DFT results

With r²SCAN, we obtain for MnFe3CoB5 (space group P21/m, #11) a cell volume per atom of 8 A^3/atom.
Calculations on LuNi2Al3 (space group P6/mmm, #191) with PBE yield a modulus of rigidity (G) of 70 GPa and a modulus of elasticity of 176 GPa.
Calculations on La2B7C (space group P4bm, #100) (non-spin-polarized) with PBE yield a cell volume per atom of 11 A^3/atom.
Calculations on Mg2Al4Te3S5 (space group P1) with r²SCAN yield an E_form of -1.1 eV atom⁻¹.
Calculations on D4-ordered silver antimony telluride with r²SCAN yield a magnetic moment of 0.0 μ_B/atom.
Calculations on V2Al (space group I4/mmm, #139) with r²SCAN yield a modulus of rigidity (G) of 89 GPa and a modulus of elasticity of 216 GPa.
Calculations on lutetium sulfide (space group R-3c, #167) with r²SCAN yield a density of 6.26 g cm⁻³, a decomposition energy (negative if stable) of 16 meV per atom and an E_coh per atom of 5.81 eV atom⁻¹. In experiments on it, the density is 6.26 g/cm³ (rhombohedral, 298 K).
Calculations on BiAlO3 (space group Cm, #8) (gap: HSE06, wavelength: 589, thickness: 500) with an independent-particle absorption spectrum (r2SCAN, shifted to HSE06's gap) yield an Abbe number (ν_d) of 22.5.